LiNbO3-type SnZnO₃; r2SCAN, Reuss's bound at 300 K; Reuss bulk modulus at 300 K by r2SCAN 185.4 GPa
Eu2IrGa3 [P63/mmc]; r2SCAN, Reuss's bound at 300 K; Reuss bulk modulus at 300 K by r2SCAN 71.9 GPa
Ta2MnFe3 [P63/mmc]; r2SCAN, Reuss's bound at 300 K; Reuss bulk modulus at 300 K by r2SCAN 175.4 GPa